Computed values

Ca₄Y₃S₈ (C2/m, monoclinic); r2SCAN; states at the Fermi level: 0.16 per eV per atom
MnCo₅Ge₃ (P6₃/mcm, hexagonal); r2SCAN; states at the Fermi level: 0.39 per eV per atom
Sc₈Hf₂Zr (C2/m, monoclinic); r2SCAN; states at the Fermi level: 1.13 per eV per atom
Y₅Cu₂Ag (I4/mcm, tetragonal); r2SCAN; states at the Fermi level: 0.96 per eV per atom